compound; symmetry; case; method; result; measured
Sr2ZnAsP; Pmmn; -; r2SCAN+rVV10; average volume per atom 25.8 Å^3/atom; -
LaScNi2Si2; P-3m1; -; r2SCAN meta-GGA; bulk elastic modulus 115 GPa; -
Ra4CoO6; R-3c; -; r2SCAN meta-GGA; "elongation of the Wulff shape 1.175; flatness of the equilibrium crystal shape 1; Wulff-averaged surface energy 0.58 J/m²; formation energy of a 5 nm nanoparticle -2.088 eV/atom; equilibrium morphology sphericity 0.95"; -
Cu2ZnSiTe4; I-4; -; r2SCAN meta-GGA; r2SCAN-calculated ε_inf 11.01; -
BaPbCl2F2; P4mm; -; HSE06 hybrid DFT; average volume per atom 22.1 Å^3/atom; -
NaMnVO4; Pnma; -; r2SCAN+rVV10; total magnetic moment per atom 0.00 μB per atom; -
Al2SiTe; Pna21; (120) slab; r2SCAN meta-GGA; surface energy γ 0.65 J/m²; -
Ca2BiCrO6; Cmc21; (100) slab, on: anion; r2SCAN+U; energy of adsorption Ead of H bound to an anion -0.66 eV; -
perovskite NaSbO3; Pnma; -; r2SCAN+rVV10; "calculated density 5.71 g/cm³; energy relative to competing phases 35 meV atom⁻¹; cohesive energy (E_coh) 4.27 eV/atom"; NaSbO3 (R-3): density = 4.8 g/cm³ (powder, commercial grade, about 95% pure)
MgSiO3 perovskite; -; (120) slab; r2SCAN meta-GGA; surface energy γ 1.14 J/m²; -
LiNbO3-type PbZnO3; R3c; -; r2SCAN meta-GGA; calculated E_gap 0.21 eV; -
MgSiAsP; I212121; carriers: electrons; HSE06 with spin-orbit coupling where it matters, at 300 K; m*_DOS,e (HSE06) 0.34 m_e; -